compound & symmetry & system & functional & remark & isotropic part of the zinc-67 hyperfine coupling [MHz] & ⁶⁷Zn dipolar hyperfine coupling T (A∥ = a_iso + 2T) [MHz] \\
\hline
wurtzite ZnO & P63mc & Sn on Zn's site next to a vacancy of Zn, charge +1, spin 1/2, about C1 symmetry, nucleus: Zn with 4 O at 1.93 to 2.01 Å, 2.01 Å from the atom with the most spin & r2SCAN on HSE06 geometries & the isotropic part lacks core polarization & -17.5 & 2.68 \\